DFT results

* cubic LaAlO3 (Pm-3m), -0.8% biaxial strain in the (001) plane: r2SCAN+D4 effective mass of electrons 0.53 m₀
* tetragonal Cs2NaAuCl6 (I4/mmm, no. 139): GGA-PBE effective mass of electrons 1.83 m₀
* tetragonal Tl2InSbS4 (P-42c, no. 112): GGA-PBE (remark: doubtful) effective mass of electrons 0.42 m₀
* orthorhombic Cd3MgS2Se2 (Cmm2, no. 35): r2SCAN meta-GGA effective mass of electrons 0.17 m₀
* tetragonal PbAl2HfO6 (P4/mmm, no. 123): revPBE effective mass of electrons 0.51 m₀
* trigonal zinc sulfide (P3m1, no. 156): RPBE effective mass of electrons 0.19 m₀ [experiment: ZnS (hexagonal (C6v)): electron mass = 0.28 m_e (single crystal)]
* rhombohedral lithium niobate (R3c, no. 161): GGA-PBE (remark: doubtful) effective mass of electrons 1.45 m₀
* rhombohedral Ge5Si9 (R3m, no. 160): DFT-LDA effective mass of electrons 0.26 m₀
* hexagonal BeLu2P2S (P-6m2, no. 187): GGA-PBE effective mass of electrons 0.56 m₀
* La2S2Se (P-3m1): PBE+SOC effective mass of electrons 0.86 m₀
* Ge3Si11 (Imm2), at 3 GPa: GFN1-xTB (tight binding) (remark: doubtful) effective mass of electrons 0.45 m₀
* tetragonal Sr2GaSbO6 (P4/mcc, no. 124): vdW-DF-cx effective mass of electrons 0.29 m₀
* tetragonal CdZn3S2Te2 (P-4m2, no. 115), -1.6% (001) biaxial strain: GGA-PBE effective mass of electrons 0.09 m₀
* monoclinic ordered Ge0.25Si0.75O2 (C2/m, no. 12): GGA-PBEsol effective mass of electrons 0.45 m₀
* monoclinic ScGa3O6 (Cm, no. 8), ε_biax = +3% in the (001) plane, all other strains zero: r2SCAN meta-GGA effective mass of electrons 0.32 m₀
* tetragonal HfSnO4 (P4/mmm, no. 123): GLLB-SC effective mass of electrons 0.31 m₀
* RbNa5S6 (Amm2), +3% biaxial strain in the (010) plane, other dimensions held: DFT-LDA effective mass of electrons 0.37 m₀
* BaSnF6 (R-3): r2SCAN meta-GGA effective mass of electrons 0.65 m₀
* rhombohedral Sr2HgB2O6 (R-3m, no. 166), -2% (0001) biaxial strain: r2SCAN meta-GGA effective mass of electrons 0.38 m₀
* triclinic Li4TeO5 (P-1, no. 2), -1.5% (010) biaxial strain: GGA-PBE effective mass of electrons 0.67 m₀
* Ba2HfPbO6 (P4/mmm): r2SCAN meta-GGA effective mass of electrons 0.21 m₀
* monoclinic Sb6C5O5 (Cm, no. 8): GGA-PBEsol (remark: doubtful: the gap is so narrow that the bands may be inverted) effective mass of electrons 0.40 m₀
* trigonal GaAl5P6 (P3m1, no. 156), at the lattice parameters of GaAl5As6: GGA-PBE effective mass of electrons 0.14 m₀
* tetragonal lutetium niobate (P-4m2, no. 115), 12 GPa: PW91 (remark: doubtful) effective mass of electrons 0.56 m₀
* tetragonal yttrium oxychloride, -1.5% (001) biaxial strain: mBJ effective mass of electrons 0.62 m₀
* cubic Cs2LiGaCl6 (Fm-3m, no. 225): GGA-PBEsol effective mass of electrons 0.48 m₀
* trigonal ordered HfS1.5Se0.5 (P3m1, no. 156): mBJ effective mass of electrons 0.67 m₀
* monoclinic ordered In0.5Al1.5O3 (Cm, no. 8), -1.6% (001) biaxial strain: GGA-PBEsol effective mass of electrons 0.32 m₀
* Y2ZrO5 (Cmcm): GGA-PBE effective mass of electrons 0.54 m₀
* monoclinic Ga3AlPAs3 (Cm, no. 8): r2SCAN meta-GGA effective mass of electrons 0.11 m₀
* tetragonal ordered ZnSe0.4Te0.6 (I-4m2, no. 119): AM05+U effective mass of electrons 0.12 m₀
* rhombohedral ScInAl2O6 (R3, no. 146): GGA-PBE effective mass of electrons 0.42 m₀